First-principles data

orthorhombic Mg3Be2Te5 [Cmc21]
functional: r2SCAN+rVV10
crystal density: 4.23 g/cm³
formation energy with respect to competing phases: 35 meV/atom
atomisation energy per atom: 3.34 eV/atom

monoclinic HfNiBC [Pm]
functional: r2SCAN
formation energy from the elements: -0.41 eV/atom

tetragonal Rb2GeCl4 [I4/mmm]
functional: r2SCAN
magnetic moment per atom: 0.00 μB/atom

double perovskite Ca2FeMoO6
functional: r2SCAN+U
crystal density: 4.73 g/cm³
formation energy with respect to competing phases: 4 meV/atom